First-principles data

DFT (r2SCAN) predicts that a defect pair of a silicon-on-hafnium substitution and a fluorine-on-oxygen substitution in o-HfO₂ [Pca2₁, orthorhombic] (charge +1, at a 3-fold site of O, C1 symmetry, local vibrational mode: the highest of 3) (remark: its lab check passed, but had no case like this) has a ν_harm of 978 cm-1, a harmonic vibrational frequency with silicon-30 substituted for the defect's silicon-28 atom of 964 cm-1 and an ω_harm (¹⁶O→¹⁸O, one O at 1.62 Å from defect Si) of 961 cm-1. RPBE at r2SCAN's lattice gives vanadium (V, which isn't a vacancy) on Si's site next to interstitial H in 4H-SiC [P63mc] (4H polytype, charge -1, nearly C3v symmetry, local vibrational mode: the 3rd highest of 3) a ν_harm of 1190 cm-1. r2SCAN+rVV10 gives the band of the antisymmetric Si-Cl stretch of Cl bonded to Si (mixed with the bend of GeH bonded to three Ge; 2 modes per cell) at the reacting site after the step SiH2Cl2(g) → SiHCl2* + H* (at the two atoms of one dimer (bare Ge and bare Ge)) on clean 2×1-reconstructed Ge(001) surface (lateral cell size 2.6 nm²) (remark: the product may have lower forms) an intensity-weighted ⟨ν̃_harm⟩ of 561 cm-1 and a harmonic freq. (deuterated, H → D) of 453 cm-1. r2SCAN+rVV10 predicts that the band of the O-H stretch of OH bonded to Si (2 modes per cell) at the reacting site before the step O-H* + SiMe3(NC4H8) → O-SiMe2(NC4H8)* + CH4 on amorphous SiO2 with 4.1 OH per nm² (1.5 nm² cell) (remark: such values missed their lab check in r2SCAN+rVV10; one small patch, and a learned potential made the glass) has an intensity-weighted ⟨ν̃_harm⟩ of 3847 cm-1, an anharmonic frequency (Morse estimate) of 3663 cm-1 and a harmonic freq. (deuterated, H → D) of 2802 cm-1. HSE06 at r2SCAN's lattice gives a defect pair of an interstitial beryllium atom and a phosphorus-on-nitrogen substitution in hexagonal GaN (charge +2, Cs symmetry, local vibrational mode: the highest of 6) a ν_harm of 804 cm-1. r2SCAN+rVV10 predicts that the band of the antisymmetric deformation of SiH3 bonded to O (mixed with the O-Si stretch of SiH3 bonded to O; 2 modes per cell) at the reacting site after the step O-H* + SiH3(NSi2H6) → O-SiH3* + disilazane on hydroxylated α-Al₂O₃(0001) surface with 15.3 bridging OH groups per nm² (lateral cell size 1.4 nm²) (remark: such values missed their lab check in r2SCAN+rVV10; the product may have lower forms) has an intensity-weighted ⟨ν̃_harm⟩ of 957 cm-1 and a harmonic freq. (deuterated, H → D) of 694 cm-1. RPBE at r2SCAN's lattice predicts that a defect pair of a lithium-on-zinc substitution and an aluminum-on-zinc substitution in zinc blende ZnSe [F4̄3m, cubic] (charge 0, Cs symmetry, local vibrational mode: the highest of 6, mainly a stretch of Se-Li) has a harmonic mode frequency ω (64-site supercell, Brillouin zone sampled at one point) of 428 cm-1. HSE06 at r2SCAN's lattice gives a nitrogen-on-oxygen substitution in cassiterite (SnO₂) (charge -1, C2v symmetry, local vibrational mode: the only one, mainly a stretch of Sn-N) (remark: its lab check passed, but had no case like this) a ν_harm of 883 cm-1.